Task: estimate the r²SCAN result for corundum-type indium sulfide.
Answer: thermal expansion contribution to the band gap temperature coefficient at 300 K -0.24 meV/K, thermal-expansion term of the zero-point band-gap renormalisation -40 meV and band gap shift at 300 K due to zero-point and thermal lattice expansion -87 meV

Task: estimate the r2SCAN+U result for AgZnNi2F8 (C2/m).
Answer: root mean square displacement (RMSD) of Ni along the crystallographic a axis at 298 K 0.079 Å, rms displacement u_rms of Ni along [010] at T = 298 K 0.089 Å, rms displacement of Ni along c at 298 K 0.078 Å, root mean square displacement (RMSD) of F along the crystallographic a axis at 298 K 0.114 Å, rms displacement u_rms of F along [010] at T = 298 K 0.127 Å and rms displacement of F along c at 298 K 0.098 Å

Q: What does r²SCAN give for D03 TaW3?
A: The pressure shift rate of the highest-frequency vibrational mode is 1.1 cm-1/GPa, the mode gamma of the highest-energy phonon is 1.61, the lowest Grüneisen parameter among modes from 50 cm-1 upward is 1.61 and the bulk modulus B is 291 GPa.

Task: estimate the r²SCAN result for ErCuS2 (Pnma, #62).
Answer: root mean square displacement (RMSD) of S along the crystallographic a axis at 298 K 0.092 Å, rms displacement u_rms of S along [010] at T = 298 K 0.088 Å and rms displacement of S along c at 298 K 0.092 Å

Q: What does r2SCAN + SOC give for NdZnPO (R-3m, #166)?
A: The S_undoped(900 K) is 96 uV/K.

Task: estimate the r²SCAN result for potassium hypophosphite (KH2PO2) (C2/c, #15) (remark: without LO-TO splitting).
Answer: maximum zone-center phonon frequency (no LO-TO splitting) 2366 cm-1

Q: What does r²SCAN give for VFeRuAl (F-43m) (at 600 K)?
A: The size of cubic forces relative to harmonic forces in per cent for classical thermal motion is 13, the 100 × τ_4ph⁻¹/τ_total⁻¹ for heat-carrying modes is 8 and the wave-like tunneling share of κ_L in percent is 1.

Q: What does r2SCAN + SOC give for CB electrons in niobium dioxide (NbO2) (P21/c, #14) (remark: The undoped crystal's own electrons and holes change the coefficient by 10 μV/K or more up to 10¹⁸ per cm³ at 300 K, up to 10²⁰ at 600 K and up to 10²⁰ at 900 K, and the second set's often at heavier doping and lower temperature too. Those values hang on the gap, and on giving electrons and holes the same relaxation time. r2SCAN usually makes a gap too narrow. HSE06 gives these bands a gap of 0.99 eV)?
A: The peak τ-scaled power factor σS²/τ at 300 K is 19 ×10¹⁰ W/(m K² s), the peak τ-scaled power factor σS²/τ at 600 K is 29 ×10¹⁰ W/(m K² s) and the peak τ-scaled power factor σS²/τ at 900 K is 31 ×10¹⁰ W/(m K² s).

Q: What does HSE06 + SOC give for holes in LiTa3O8 (C2/c)?
A: The Seebeck coefficient α for a doping density of 1e+18/cm³ at 600 K is 728 uV/K, the Seebeck coefficient α for a doping density of 1e+19/cm³ at 600 K is 530 uV/K, the Seebeck coefficient α for a doping density of 1e+20/cm³ at 600 K is 334 uV/K and the Seebeck coefficient α for a doping density of 1e+21/cm³ at 600 K is 156 uV/K.

Q: What does r²SCAN give for LaScTeO6 (P-31c, #163)?
A: The La phonon band center is 116 cm-1, the Sc phonon band center is 292 cm-1, the Te phonon band center is 256 cm-1 and the O phonon band center is 437 cm-1.

Q: What does r2SCAN and r2SCAN+rVV10 give for CsTbZnSe3 (Cmcm)?
A: The electronic dielectric constant is 5.09, the ionic contribution to the dielectric constant is 5.47, the optical index n is 2.26, the birefringence magnitude is 0.314, the reflectance R (hν < E_g) is 0.149 and the electronic polarizability is 24.5 Å³ per formula unit.

Task: estimate the HSE06 + SOC result for hole carriers in PtSeO3 (P21/m, #11).
Answer: Seebeck coefficient α for a doping density of 1e+18/cm³ at 300 K 664 uV/K, Seebeck coefficient α for a doping density of 1e+19/cm³ at 300 K 466 uV/K, Seebeck coefficient α for a doping density of 1e+20/cm³ at 300 K 275 uV/K and Seebeck coefficient α for a doping density of 1e+21/cm³ at 300 K 122 uV/K

Task: estimate the r2SCAN + SOC result for Er2MgGe2 (P4/mbm, #127) (remark: The undoped crystal's own electrons and holes change the coefficient by 10 μV/K or more up to 10²¹ per cm³ at 300 K, up to 10²¹ at 600 K and up to 10²¹ at 900 K, and the second set's often at heavier doping and lower temperature too. Those values hang on the overlap, and on giving electrons and holes the same relaxation time. r2SCAN can close a real gap. In the DFT code and without spin-orbit coupling, HSE06 gives these bands no gap).
Answer: S_undoped(300 K) 2 uV/K, S_undoped(600 K) 4 uV/K and S_undoped(900 K) 6 uV/K

Q: What does r2SCAN+U give for Ni9O10 (P-1) (at 300 K)?
A: The heat-carrier mean free path (median) is 59 nm, the median speed of heat-carrying phonons is 3.7 km s⁻¹ and the median relaxation time τ of the heat carriers is 14 ps.

Task: estimate the r²SCAN result for Mg2PdO4 (Cmmm, #65) (at T = 600 K).
Answer: size of cubic forces relative to harmonic forces in per cent for classical thermal motion 20, 100 × τ_4ph⁻¹/τ_total⁻¹ for heat-carrying modes 11 and wave-like tunneling share of κ_L in percent 4

Q: What does r2SCAN+rVV10 give for Ge2S3 (Pnma, #62) (at T = 300 K)?
A: The a-axis lattice thermal conductivity is 1.1 W/m-K, the κ_L along b is 7.8 W/m-K and the lattice thermal conductivity along [001] is 0.86 W/m-K.

Task: estimate the r²SCAN result for MgBe2S3 (Cc, #9).
Answer: elastic constant C46 -13.5 GPa

Q: What does r2SCAN+U give for Ti3O5F (P-1, #2)?
A: The minimum Ti–O interatomic distance is 1.81 Å and the minimum Ti–F interatomic distance is 2.05 Å.

Task: estimate the r²SCAN result for the Ta 4f core level of Ta2CN (P4/mmm) (reference: tantalum, in space group 229).
Answer: Fermi-level-referenced binding energy (BE) 23.89 eV, binding energy shift ΔE_B 2.29 eV, initial-state component of the XPS chemical shift 2.25 eV and final-state screening contribution to the chemical shift 0.04 eV

Q: What does r2SCAN+U give for MnIn2GeO6 (R3, #146)?
A: The spontaneous polarization is 88.7 μC/cm², the ferroelectric switching barrier (upper bound) is 98.6 meV per atom, the upper bound on the polar well depth is 57.4 meV per atom, the upper bound on the ideal switching field is 51.2 MV/cm and the excess energy of the non-polar reference phase over the polar crystal is 57.4 meV per atom.

Q: What does HSE06 + SOC give for CB electrons in LuCuO2 (R-3m, #166)?
A: The peak thermoelectric power factor per relaxation time at 300 K for a thermopower magnitude of 100 μV/K or more is 14 ×10¹⁰ W/(m K² s).

Task: estimate the r2SCAN+rVV10 result for Al2TeSCl2 (Cm, #8).
Answer: theoretical electronic band gap 2.76 eV

Task: estimate the r2SCAN + SOC result for AgCuCdSiSe4 (I-4, #82) (remark: The undoped crystal's own electrons and holes change the coefficient by 10 μV/K or more up to 10¹⁸ per cm³ at 600 K and up to 10¹⁹ at 900 K, and the second set's often at heavier doping and lower temperature too. Those values, of which some even have their sign reversed, hang on the gap, and on giving electrons and holes the same relaxation time. r2SCAN usually makes a gap too narrow. HSE06 gives these bands a gap of 1.32 eV).
Answer: intrinsic electrical conductivity in the a direction divided by the relaxation time at 600 K 0.011 ×10¹⁸ per Ω m s, intrinsic electrical conductivity in the a direction divided by the relaxation time at 900 K 0.18 ×10¹⁸ per Ω m s, intrinsic σ/τ along c at 600 K 0.0098 ×10¹⁸ per Ω m s and intrinsic σ/τ along c at 900 K 0.15 ×10¹⁸ per Ω m s

Task: estimate the r²SCAN result for CaZn2F6 (P-31m, #162).
Answer: electron Fröhlich coupling constant 3.82, electron-polaron binding energy E_b 203 meV, effective mass of the electron polaron 1.3 m_e, hole Fröhlich coupling constant 10.9 and averaged LO-phonon energy E_LO 50 meV